DFT results

HSE06 at r2SCAN's lattice gives C on N's site next to a vacancy of B in BN in F-43m (charge 0, C3v symmetry) an average C–B bond length over 3 bonds to the defect C of 1.557 angstrom.